Calculated properties

Within r2SCAN+rVV10, SnNpTlBr6 in P-31c, no. 163 is found to have a density of states effective mass for electrons of 14 m_e, a CB effective density of states at 300 K of 1.3e+21 per cm³, an energy distance to the next-lowest conduction band with the same spin orientation of 0.00 eV, an energy offset to the CBM of the other spin channel of 0.62 eV, a DOS effective mass m*_DOS (holes) of 13 m_e and an effective density of states for holes at T = 300 K of 1.2e+21 per cm³.

Within r2SCAN+rVV10, Ag3TeS3Br in R3m, no. 160 is found to have a valence-band hole effective mass within the ab plane of 2.6 m_e and an effective mass of holes in the c direction of 1.1 m_e.

Within r2SCAN shifted to the HSE06 gap, CuBiNa2F8 in P-1, no. 2 is found to have a computed onset–gap separation (E_onset − E_gap) of 0.18 eV, an E_onset (direct absorption, α = 10/μm) of 1.52 eV, an α_dir(589 nm) of 6.4 per μm and an ideal solar cell efficiency for a 0.5 μm thick absorber with direct absorption only of 21.2 %.

Ti5MnAl2 in I4/mmm was studied in DFT-r2SCAN, where its logarithmic derivative of the magnetic moment with respect to volume equals 5.17 and its bulk modulus B equals 98.1 GPa.

Within DFT-r2SCAN, BaCa2Au in Cmcm is found to have an atomic volume of 37.8 Å³/atom.

Ca5Pa3N8 in R-3m was studied in DFT-r2SCAN, where its net spin magnetic moment including spin–orbit interaction equals 0.45 μB per formula unit.

C2H6ONCl in P21/m, no. 11 was studied in r2SCAN+rVV10, where its band gap pressure coefficient equals -23.4 meV/GPa, its computed change in band gap per unit volumetric strain equals 0.33 eV and its bulk modulus B equals 14.1 GPa.

SnTiO3 in I4/m, no. 87 was studied in r2SCAN+rVV10, where its valence-band separation Ev1 − Ev2 equals 1.04 eV.

Ni4MnV in C2/m, no. 12 was studied in DFT-r2SCAN, where its V 3d PDOS per atom integrated over occupied states equals 3.9, its centre of gravity of the occupied V 3d states with respect to the Fermi energy equals -2.34 eV, its Mn 3d PDOS per atom integrated over occupied states equals 5.7, its centre of gravity of the occupied Mn 3d states with respect to the Fermi energy equals -2.74 eV, its Ni 3d PDOS per atom integrated over occupied states equals 8.8 and its centre of gravity of the occupied Ni 3d states with respect to the Fermi energy equals -2.07 eV.

AgTi2ZrN in P4/mmm, no. 123 was studied in DFT-r2SCAN, where its Zr-site Vzz equals -10.3 ×10²¹ V/m², its EFG asymmetry parameter η at the Zr site equals 0.00, its modulus of the zirconium nuclear quadrupole coupling e²Qq/h equals 43.7 MHz, its highest pure quadrupole resonance frequency of zirconium equals 13.1 MHz, its Ti-site Vzz equals -7.96 ×10²¹ V/m² and its EFG asymmetry parameter η at the Ti site equals 0.09.

Within r2SCAN+rVV10, C21H15FO2S in P21, no. 4 is found to have an energy above hull (E_hull) of 224 meV/atom, an E_coh of 5.27 eV/atom and a density ρ of 1.51 g/cc.

Pb3CoZr5 in P63/mcm, no. 193 was studied in DFT-r2SCAN, where its Zr 4d partial density of states at the Fermi level per eV per Zr atom equals 1.14, its Co 3d partial density of states at the Fermi level per eV per Co atom equals 0.77, its Pb 6s partial density of states at the Fermi level per eV per Pb atom equals 0.013 and its Pb 6p partial density of states at the Fermi level per eV per Pb atom equals 0.17.

Within r2SCAN shifted to the HSE06 gap, NaCm(CO3)2 in Pmc21, no. 26 is found to have an E_onset (direct absorption, α = 1/μm) of 6.40 eV, a computed onset–gap separation (E_onset − E_gap) of 0.13 eV, an E_onset (direct absorption, α = 10/μm) of 7.10 eV, an α_dir(589 nm) of 0.00 per μm and an ideal solar cell efficiency for a 0.5 μm thick absorber with direct absorption only of 0.0 %.

AlZnMgY in F-43m, no. 216 was studied in DFT-r2SCAN, where its heat of formation equals -0.29 eV/atom.

Cr2GaNa3S6 in C2/m, no. 12 was studied in DFT-r2SCAN, where its density of states effective mass for electrons equals 5.8 m_e, its CB effective density of states at 300 K equals 3.5e+20 per cm³, its energy distance to the next-lowest conduction band with the same spin orientation equals 0.00 eV, its mh equals 2.0 m_e, its DOS effective mass m*_DOS (holes) equals 3.1 m_e and its effective density of states for holes at T = 300 K equals 1.4e+20 per cm³.

VTl2RbSe4 in I-42m, no. 121 was studied in r2SCAN+rVV10, where its mean net atomic charge of Rb from Bader analysis equals 0.80 e, its mean net atomic charge of Tl from Bader analysis equals 0.54 e, its mean net atomic charge of V from Bader analysis equals 1.43 e and its mean net atomic charge of Se from Bader analysis equals -0.83 e.